Al–Cl bond cleavage in Al(CH₃CH(CH₂)CH₃)3Cl* to give Al(CH₃CH(CH₂)CH₃)3* and Cl* on the Al-terminated (110) surface of Al₃Ta
functional: r2SCAN+rVV10//rev-vdW-DF2
remark: the same calculation in rev-vdW-DF2 missed its lab check
activation barrier from the adsorbed reactant: 0.56 eV

dissociation of adsorbed CCCHO into adsorbed CHCC and O on Mo(111)
functional: optB88-vdW//rev-vdW-DF2
remark: the same calculation in rev-vdW-DF2 missed its lab check
activation barrier from the adsorbed reactant: 0.43 eV

loss of one H atom from adsorbed CH₃N(CH₂)CH₃ to the surface, forming CH₃N(CH)CH₃* and H*, on Al-terminated Al₃Ti(110)
functional: RPBE//rev-vdW-DF2
activation barrier from the adsorbed reactant: 1.24 eV

surface reaction SiH₂I₂* → SiH₂I* + I* on the Si-terminated MnP-type RhSi(011) surface (axes b < a < c)
functional: rev-vdW-DF2
remark: this method missed its lab check; it probably has a faster way to split
activation barrier from the adsorbed reactant: 0.47 eV
energy of the transition state relative to the gas-phase reactant: -0.30 eV

H₂O(a) → OH(a) + H(a) on the Si-terminated (111) face of TiSi₂, Strukturbericht C54
functional: optB88-vdW//rev-vdW-DF2
remark: the same calculation in rev-vdW-DF2 missed its lab check
activation barrier from the adsorbed reactant: 0.55 eV
energy of the transition state relative to the gas-phase reactant: 0.22 eV

scission of chemisorbed RuH₂(PF₃)₃ into adsorbed RuH(PF₃)₃ and adsorbed H on CsCl-type RuSi(110) with Ru/Si termination
functional: optB88-vdW//rev-vdW-DF2
remark: the same calculation in rev-vdW-DF2 missed its lab check
activation barrier from the adsorbed reactant: 0.41 eV

Ru(CO)₄(a) → Ru(CO)₃(a) + CO(a) on hydrogen-precovered ruthenium (0001) at 3.9 H nm⁻², 1.02 nm² cell
functional: r2SCAN+rVV10//rev-vdW-DF2
remark: the same calculation in rev-vdW-DF2 missed its lab check on clean surfaces' barriers; a ligand is bound by another atom than usual; an adsorbed state may be short-lived; the search may have missed a lower arrangement of the layer; an earlier saddle may be higher
activation barrier from the adsorbed reactant: 0.40 eV

loss of one H atom from adsorbed CH₂ to the Ir(111) surface, leaving CH* and H*, at a carbon precoverage of 3.9 atoms per nm², 1.03 nm² cell
functional: optB88-vdW//rev-vdW-DF2
remark: the same calculation in rev-vdW-DF2 missed its lab check on clean surfaces' barriers; an adsorbed state may be short-lived; the search may have missed a lower arrangement of the layer
activation barrier from the adsorbed reactant: 0.16 eV

dissociation of adsorbed RuH₂(PF₃)₂ into adsorbed RuH₂(PF₃) and PF₃ on the Al-terminated RuAl(100) surface
functional: rev-vdW-DF2
remark: this method missed its lab check
activation barrier from the adsorbed reactant: 1.74 eV

PF* → F* + P* on Si-terminated tetragonal MoSi₂(112)
functional: r2SCAN+rVV10//rev-vdW-DF2
remark: the same calculation in rev-vdW-DF2 missed its lab check
activation barrier from the adsorbed reactant: 0.48 eV

the reaction Co(CH3NC(CH3)NCH2)* → Co* + CH3NC(CH3)NCH2* on Co/Si-terminated CoSi(100) precovered with 6.8 SiCl per nm², 1.17 nm² cell
functional: rev-vdW-DF2
remark: this method missed its lab check on clean surfaces' barriers; the layer has a lower arrangement that the search missed; the saddle has no imaginary mode on a rigid slab; the layer rearranges into a lower form than its reference
activation barrier from the adsorbed reactant: 0.21 eV

loss of one Br atom from adsorbed SiBr₃CH₃ to the surface, forming SiBr₂CH₃* and Br*, on Si-terminated NbSi₂(101̄2)
functional: rev-vdW-DF2
remark: this method missed its lab check; the surface itself rearranges
activation barrier from the adsorbed reactant: 0.38 eV
energy of the transition state relative to the gas-phase reactant: -0.11 eV

NiI* + * → Ni* + I* on Si-terminated NiSi₂(111), with * a surface site
functional: r2SCAN+rVV10//rev-vdW-DF2
remark: the same calculation in rev-vdW-DF2 missed its lab check
activation barrier from the adsorbed reactant: 0.59 eV

reaction Rh(Cp)* → Rh* + (Cp)* on Rh(111)
functional: RPBE//rev-vdW-DF2
remark: DFT didn't follow the whole path
activation barrier from the adsorbed reactant: 1.30 eV

reaction Ti(CH2)* → Ti* + CH2* on Al-terminated γ-TiAl(110)
functional: rev-vdW-DF2
remark: this method missed its lab check; the saddle has no imaginary mode on a rigid slab; the barrier may be too low, as DFT didn't follow the whole path
activation barrier from the adsorbed reactant: 0.97 eV

reaction Mo((CH3)3CN)(NH2)* → Mo((CH3)3CN)* + NH2* on Mo/N-terminated β-Mo2N(001)
functional: r2SCAN+rVV10//rev-vdW-DF2
remark: the same calculation in rev-vdW-DF2 missed its lab check; the program warned about an electronic state
activation barrier from the adsorbed reactant: 1.45 eV

dissociation of Al(N(CH₃)₂)F* into Al(N(CH₃)₂)* and F* on Al/Co-terminated CoAl(110)
functional: r2SCAN+rVV10//rev-vdW-DF2
remark: the same calculation in rev-vdW-DF2 missed its lab check; the slab's lower magnetic state isn't used
activation barrier from the adsorbed reactant: 0.89 eV

Co(0001): cyclo[CH₂CH₂CH₂CH₂CH₂CH]* → cyclo[CH₂CH₂CH₂CH₂CHCH]* + H*
functional: r2SCAN+rVV10//rev-vdW-DF2
remark: the same calculation in rev-vdW-DF2 missed its lab check
activation barrier from the adsorbed reactant: 0.27 eV

the reaction SiFN(CH3)2* → SiN(CH3)2* + F* on Si-terminated IrSi(011) (axes b < a < c)
functional: r2SCAN+rVV10//rev-vdW-DF2
remark: the same calculation in rev-vdW-DF2 missed its lab check
activation barrier from the adsorbed reactant: 1.01 eV

splitting of Al(CH₃)I₂* into co-products AlI₂* and CH₃* on the (111) face of copper
functional: rev-vdW-DF2
remark: this method missed its lab check
activation barrier from the adsorbed reactant: 1.26 eV
energy of the transition state relative to the gas-phase reactant: -0.98 eV

elementary step TiNBr₂* → TiBr₂* + N* over the TiN(100) facet terminated by both nitrogen and titanium
functional: r2SCAN+rVV10//rev-vdW-DF2
remark: the same calculation in rev-vdW-DF2 missed its lab check
activation barrier from the adsorbed reactant: 3.02 eV

dissociation of adsorbed BOH into adsorbed OH and B on W(110)
functional: rev-vdW-DF2
remark: this method missed its lab check
activation barrier from the adsorbed reactant: 1.23 eV

reaction EtCpH* → (EtCp)* + H* on Si-terminated CoSi2(111), EtCpH: 1-ethylcyclopentadiene
functional: optB88-vdW//rev-vdW-DF2
remark: the same calculation in rev-vdW-DF2 missed its lab check
activation barrier from the adsorbed reactant: 0.74 eV
energy of the transition state relative to the gas-phase reactant: -0.34 eV

bond scission in CCCC* to give CCC* and a carbon adatom on the Si-terminated PtSi(011) facet (axes ordered b < a < c)
functional: RPBE//rev-vdW-DF2
remark: the surface itself rearranges
activation barrier from the adsorbed reactant: 3.08 eV